Simulation summary

1. zinc-blende GaAs (F4̄3m, No. 216), B_Ga-Te_As pair, charge +1, atom: Te with 1 B at 2.39 Å and 3 Ga at 2.72 Å, part of the defect: HSE06 ΔSCF on r²SCAN geometries (remark: such values missed their lab check, which had only other elements; one k-point can split like atoms by about 0.3 eV) Te 3d core-level binding energy shift relative to substitutional Te on the As site in charge state +1 0.19 eV
2. zinc-blende CdTe (F4̄3m, No. 216), point defect Br_Te, charge +1, atom: Te with 4 Cd at 2.80 to 2.86 Å, 4.6 Å from the defect: HSE06 ΔSCF on r²SCAN geometries (remark: such values missed their lab check, which had only other elements) Te 3d BE shift vs. pristine crystal 0.31 eV